DFT results

Calculations on the reaction GeH4(g) → GeH3* + H* (dissociative adsorption) at two bonded surface atoms (bare Si and bare Si) on otherwise hydrogen-terminated Si(110) surface (lateral cell area of 1.25 nm²) with transition-state theory on HSE06-D3(BJ)//r²SCAN+rVV10 with a ωB97M-V cluster correction (remark: r2SCAN+rVV10 missed its lab check on barriers) yield a log10(k/s⁻¹) from the adsorbed state at 800 °C of 9.7 and a log10(k/s⁻¹) from the adsorbed state at 1000 °C of 10.1.